low-density a-SiO2, one H2 molecule, deepest energy well in a single cell, centered 2.75 Å from the closest atom of the undisturbed matrix, with a closest contact of 2.54 Å between H and O by r²SCAN+rVV10 (remark: not checked against measurements; the glass is a bond-switching model) -> binding energy of the dissolved species in the host (free gas as zero, negative if bound) -0.10 eV, change in zero-point energy on dissolution 0.08 eV
InGaZnO4 (amorphous, low density, 5.53 g/cm³), O atom (bonded to 2 In and 1 Ga; to 2 In and 2 Ga without the defect; 3.04 Å from the defect) at interstitial H (charge -1; as H on metal; nearest metals In at 1.9 Å, In at 2.3 Å, Ga at 3.2 Å, In at 3.2 Å and In at 3.3 Å) by DFT (r2SCAN) (remark: such values missed their lab check; a learned potential made the glass; usually not the lowest form at this charge) -> ¹⁷O quadrupole coupling constant (C_Q) 4.17 MHz, asymmetry ηQ of the quadrupole coupling tensor 0.31